{"compound": "Cu1 Pt4 Sb3 Y2", "space_group": "P-4m2, #115", "method": "r2SCAN", "orbital-resolved DOS at EF for Y 4d (eV⁻¹ per Y atom)": 0.73, "orbital-resolved DOS at EF for Pt 5d (eV⁻¹ per Pt atom)": 0.28, "orbital-resolved DOS at EF for Cu 3d (eV⁻¹ per Cu atom)": 0.16, "orbital-resolved DOS at EF for Sb 5s (eV⁻¹ per Sb atom)": 0.038, "orbital-resolved DOS at EF for Sb 5p (eV⁻¹ per Sb atom)": 0.30}
{"compound": "In1 Sn2 Sr2", "space_group": "C2/m, #12", "method": "r2SCAN", "modulus of rigidity [GPa]": 17.0, "tensile modulus [GPa]": 44.2, "Poisson ratio (ν)": 0.30, "D_calc [g/cm^3]": 5.41, "hydrostatic bulk modulus [GPa]": 36.5, "elastic anisotropy (universal index)": 1.4}
{"compound": "C14H8N6O2", "space_group": "P21/c, #14", "method": "r2SCAN+rVV10", "2p-projected electron count per C site in the occupied bands": 2.5, "band center ε_2p − E_VBM of occupied C states [eV]": -5.25, "1s-projected electron count per H site in the occupied bands": 0.7, "band center ε_1s − E_VBM of occupied H states [eV]": -6.38, "2p-projected electron count per O site in the occupied bands": 4.1, "band center ε_2p − E_VBM of occupied O states [eV]": -5.60}
{"compound": "La5 Si4", "space_group": "P41212, #92", "method": "r2SCAN", "5d-projected electron count per La site in the occupied bands": 2.1, "La 5d-band center vs. EF (occupied states) [eV]": -1.83, "4f-projected electron count per La site in the occupied bands": 0.1, "La 4f-band center vs. EF (occupied states) [eV]": -1.39, "3p-projected electron count per Si site in the occupied bands": 2.9, "Si 3p-band center vs. EF (occupied states) [eV]": -2.06}
{"compound": "Ag2 Ge1 In2 Se6", "space_group": "Cc, #9", "method": "r2SCAN+rVV10", "band center ε_4s − E_VBM of occupied Ge states [eV]": -9.79, "4p-projected electron count per Ge site in the occupied bands": 2.3, "4p-projected electron count per Se site in the occupied bands": 4.5, "band center ε_4p − E_VBM of occupied Se states [eV]": -2.62}
{"compound": "Ba4 Bi3", "space_group": "I-43d, #220", "method": "r2SCAN+rVV10", "electric field gradient Vzz at Ba [×10²¹ V/m²]": -5.17, "Ba quadrupolar asymmetry parameter ηQ": 0.00, "magnitude of e²qQ/h at the Ba site [MHz]": 29.5, "frequency of the uppermost Ba NQR line [MHz]": 14.7, "electric field gradient Vzz at Bi [×10²¹ V/m²]": 5.66, "Bi quadrupolar asymmetry parameter ηQ": 0.00}
{"compound": "PbFeMo2O8", "space_group": "C2/m", "method": "r2SCAN+U", "ΔEf [eV/atom]": -1.81}
{"compound": "Br1 Cu1 P4 S3", "space_group": "P-1, #2", "method": "r2SCAN+rVV10", "average volume per atom [Å^3/atom]": 23.4}
{"compound": "Ca1 O12 S3 Ti1", "space_group": "R3c, #161", "method": "HSE06", "computed Eg [eV]": 4.04}
{"compound": "Li2MnGeSe4", "space_group": "Pc", "method": "r2SCAN", "avg. Bader charge (Li) [e]": 0.88, "avg. Bader charge (Mn) [e]": 1.14, "avg. Bader charge (Ge) [e]": 1.09, "avg. Bader charge (Se) [e]": -1.00}
{"compound": "CaIrZnGa", "space_group": "Cmc21", "method": "r2SCAN", "5d-projected electron count per Ir site in the occupied bands": 8.5, "Ir 5d-band center vs. EF (occupied states) [eV]": -2.52, "3d-projected electron count per Zn site in the occupied bands": 10, "Zn 3d-band center vs. EF (occupied states) [eV]": -7.27, "4s-projected electron count per Ga site in the occupied bands": 1.5, "Ga 4s-band center vs. EF (occupied states) [eV]": -6.67}
{"compound": "Sc2Pt2InAl3", "space_group": "Cm", "method": "r2SCAN", "remark": "metallic, and in good metals electrons carry most of the heat", "K/μ": 2.07, "longitudinal wave velocity [km s⁻¹]": 5.03, "shear wave velocity [km s⁻¹]": 2.73, "average elastic wave velocity vm [km s⁻¹]": 3.04, "θD [K]": 346, "glass limit of κ_lat [W m-1 K-1]": 0.85}